First-principles data

At the HISS level, Au$_{7}$Ag$_{2}$In$_{2}$ in C2/m, monoclinic shows an average DOS within approximately ±0.4 eV of the Fermi level of 0.235 states/eV per atom. At the HISS level, Pd$_{9}$NiSn$_{2}$ in P4/mmm, tetragonal (remark: not the ground state; doubtful) shows an average DOS within approximately ±0.4 eV of the Fermi level of 0.607 states/eV per atom. According to AM05, BaAg$_{2}$VSe$_{2}$S$_{2}$ in C2, monoclinic has an average DOS within approximately ±0.4 eV of the Fermi level of 0.338 states/eV per atom, a spin polarisation near the Fermi level of 90.28 % and a maximum spin magnetic moment on a single atom of 1.040 μB. According to MS-B86bl, Ta substituting for Ti in L12 TiPt3 in Pm-3m (1 in 8) has an average DOS within approximately ±0.4 eV of the Fermi level of 0.779 states/eV per atom. At the DFT-HSE06 level, Y4Zn4AlPb in P4/m (remark: doubtful) shows an average DOS within approximately ±0.4 eV of the Fermi level of 0.470 states/eV per atom. At the DFT (LDA) level, Zr$_{3}$RuLiZn in I4/mmm, tetragonal shows an average DOS within approximately ±0.4 eV of the Fermi level of 0.779 states/eV per atom. According to DFT-HSE06, Ti$_{2}$V$_{2}$Cr in Fmmm, orthorhombic has an average DOS within approximately ±0.4 eV of the Fermi level of 0.880 states/eV per atom. At the DFT-PBEsol level, Pd6Au5Al in Immm shows an average DOS within approximately ±0.4 eV of the Fermi level of 0.505 states/eV per atom, a G$_{VRH}$ of 39.04 GPa, a Young's modulus (Voigt–Reuss–Hill average) of 109.4 GPa, a Poisson's ratio ν$_{H}$ in the Hill approximation of 0.401, a polycrystalline longitudinal elastic wave velocity v$_{l}$ of 4.003 km s⁻¹ and a polycrystalline shear wave velocity of 1.627 km s⁻¹. According to DFT-PBEsol, HfAu5 in C2/m has an average DOS within approximately ±0.4 eV of the Fermi level of 0.430 states/eV per atom. At the DFT-r2SCAN level, S$_\text{Se}$ (4-fold site) in Rh$_{4}$InSe$_{8}$ in I-4m2, tetragonal (1/16 substitution) shows an average DOS within approximately ±0.4 eV of the Fermi level of 0.543 states/eV per atom. According to DFT-PBEsol, Fe5Co in P-3m1 has an average DOS within approximately ±0.4 eV of the Fermi level of 1.403 states/eV per atom. According to r²SCAN+SOC, Y4ZnGa3 in Pmm2 has an average DOS within approximately ±0.4 eV of the Fermi level of 0.808 states/eV per atom. At the r²SCAN+SOC level, Ba$_{2}$SrAg in Pnma, orthorhombic shows an average DOS within approximately ±0.4 eV of the Fermi level of 1.174 states/eV per atom. According to r²SCAN+SOC, neutral As$_\text{Bi}$ in Rh$_{2}$AsBi in P2$_{1}$/c, monoclinic (cell size N$_{atoms}$ = 32) has an average DOS within approximately ±0.4 eV of the Fermi level of 0.531 states/eV per atom. According to DFT-r2SCAN, NaCl-type InSe has an average DOS within approximately ±0.4 eV of the Fermi level of 0.434 states/eV per atom. According to DFT-r2SCAN, neutral V$_\text{N}$ (next to 4 Ti) in HfTi$_{2}$N$_{4}$ in Cmcm, orthorhombic (cell size N$_{atoms}$ = 42) has an average DOS within approximately ±0.4 eV of the Fermi level of 0.099 states/eV per atom. According to r²SCAN+SOC, Au$_{3}$CuSn$_{3}$ in R-3, rhombohedral has an average DOS within approximately ±0.4 eV of the Fermi level of 0.325 states/eV per atom. According to DFT-PBEsol, a neutral Pt-on-Si antisite (next to 3 Ir, 1 Pt and 5 Zr) in Zr2IrPtSi2 in Pmn21 (24-atom cell) has an average DOS within approximately ±0.4 eV of the Fermi level of 0.529 states/eV per atom. At the r²SCAN+rVV10 level, Cu$_{6}$GaO$_{8}$ in I4/mmm, tetragonal shows an average DOS within approximately ±0.4 eV of the Fermi level of 0.429 states/eV per atom. According to DFT (LDA), BaCaAu$_{2}$ in P4/mmm, tetragonal has an average DOS within approximately ±0.4 eV of the Fermi level of 0.652 states/eV per atom. According to BEEF-vdW, Bi$_\text{Te}$ in CdI2-type TiTe$_{2}$ (1/18 substitution) has an average DOS within approximately ±0.4 eV of the Fermi level of 0.561 states/eV per atom. According to r²SCAN+rVV10, Sc$_{3}$TiFe$_{8}$ in R3m, rhombohedral (remark: doubtful) has an average DOS within approximately ±0.4 eV of the Fermi level of 0.523 states/eV per atom, a spin polarisation near the Fermi level of -22.26 % and a maximum spin magnetic moment on a single atom of 2.517 μB. At the DFT-PBEsol level, neutral As$_\text{Al}$ (next to 1 N) in Al$_{4}$NPAs$_{2}$ in Pmm2, orthorhombic (cell size N$_{atoms}$ = 32) shows an average DOS within approximately ±0.4 eV of the Fermi level of 0.063 states/eV per atom. At the DFT-PBEsol level, Mg$_\text{Sc}$ in ScCu$_{5}$ in F-43m, cubic (doped with 12.5% magnesium) shows an average DOS within approximately ±0.4 eV of the Fermi level of 0.524 states/eV per atom.